Simulation summary

Q: What does r²SCAN+rVV10 give for 1L SnS2/1T-TaSe2?
A: The vacuum level change (sheet-covered minus bare surface) is 0.213 eV.

Task: estimate the r²SCAN+rVV10 result for 1L PtS2/Ir(110).
Answer: vacuum level change (sheet-covered minus bare surface) 0.439 eV

Q: What does r²SCAN+rVV10 give for monolayer MoTe2 on Rh(110)?
A: The vacuum level change (sheet-covered minus bare surface) is -0.257 eV.

Q: What does r²SCAN+rVV10 give for 1L SnS2/NiSi2(111)?
A: The vacuum level change (sheet-covered minus bare surface) is 0.480 eV.

Task: estimate the r²SCAN+rVV10 result for monolayer PtTe2 on WSi2(110).
Answer: vacuum level change (sheet-covered minus bare surface) 0.177 eV

Task: estimate the r²SCAN+rVV10 result for 1L InSe/Cu(110).
Answer: vacuum level change (sheet-covered minus bare surface) -0.151 eV

Q: What does r²SCAN+rVV10 give for 1L PbI2/Ir(110) (remark: the sheet didn't stay whole)?
A: The vacuum level change (sheet-covered minus bare surface) is -0.684 eV.

Task: estimate the r²SCAN+rVV10 result for monolayer MoSSe (S side down) on AuAl2(111).
Answer: vacuum level change (sheet-covered minus bare surface) -0.233 eV

Task: estimate the r²SCAN+rVV10 result for 1L ZrS2/Sb(0001).
Answer: vacuum level change (sheet-covered minus bare surface) 1.205 eV

Task: estimate the r²SCAN+rVV10 result for monolayer MoS2 on 1T-TaS2.
Answer: vacuum level change (sheet-covered minus bare surface) -0.065 eV

Task: estimate the r²SCAN+rVV10 result for monolayer WSe2 on Ag(110).
Answer: vacuum level change (sheet-covered minus bare surface) -0.212 eV

Task: estimate the r²SCAN+rVV10 result for 1L antimonene/TaC(100).
Answer: vacuum level change (sheet-covered minus bare surface) 0.322 eV

Q: What does r²SCAN+rVV10 give for monolayer MoTe2 on Ag(110)?
A: The vacuum level change (sheet-covered minus bare surface) is -0.077 eV.

Task: estimate the r²SCAN+rVV10 result for 1L BiOI/VSe2.
Answer: vacuum level change (sheet-covered minus bare surface) -0.121 eV

Task: estimate the r²SCAN+rVV10 result for 1L MoSe2/Al(110).
Answer: vacuum level change (sheet-covered minus bare surface) 0.362 eV

Task: estimate the r²SCAN+rVV10 result for 1L SnS2/Pt(110) (remark: the sheet didn't stay whole).
Answer: vacuum level change (sheet-covered minus bare surface) -0.244 eV

Task: estimate the r²SCAN+rVV10 result for 1L phosphorene/AuAl2(111) (remark: the sheet didn't stay whole).
Answer: vacuum level change (sheet-covered minus bare surface) 0.199 eV

Q: What does r²SCAN+rVV10 give for monolayer GaS on Pd(110)?
A: The vacuum level change (sheet-covered minus bare surface) is -0.167 eV.